crystal & symmetry & method & remark & net magnetic moment μ [μ_B/atom] \\
\hline
orthorhombic Ag1 K1 S3 Th1 & Cmcm & r2SCAN+rVV10 & - & 0.00 \\
rhombohedral Cd3 Ge1 Hg3 Sb3 Se12 Tl1 & R3 & r2SCAN+rVV10 & - & 0.00 \\
hexagonal N1 O2 S1 Y3 & P63mc & DFT-r2SCAN & - & 0.00 \\
monoclinic Ge3 S1 Se2 & C2/m & r2SCAN+rVV10 & - & 0.00 \\
monoclinic F5 Lu1 Zn1 & C2/c & DFT-r2SCAN & - & 0.00 \\
orthorhombic La1 Sc1 Te6 & Pmmn & r2SCAN+rVV10 & - & 0.00 \\
cubic O6 Pd1 Sb4 & Fd-3m & r2SCAN+rVV10 & - & 0.00 \\
triclinic H6 In5 O12 Sn1 & P1 & DFT-r2SCAN & - & 0.00 \\
In6Ga2SeS7 & R3m & r2SCAN+rVV10 & - & 0.00 \\
cubic Bi3 Rh1 & Im-3 & DFT-r2SCAN & - & 0.00 \\
rhombohedral Rh2 Si3 Te3 & R-3 & HSEsol & - & 0.00 \\
tetragonal Ag2 Ca1 Ge1 Te4 & I-42m & DFT-HSE06 & - & 0.00 \\
rhombohedral Li6 Mg2 Se6 Sn1 & R-3 & DFT-r2SCAN & - & 0.00 \\
hexagonal Ge2 Mo2 N5 & P63/mmc & DFT-r2SCAN & - & 0.00 \\
tetragonal Fe1 Mo2 O4 & I41/amd & r2SCAN+U & the magnetic order is undecided & 0.00 \\
orthorhombic Cd2 S4 Tl2 Zn1 & Ibam & r2SCAN+rVV10 & - & 0.00 \\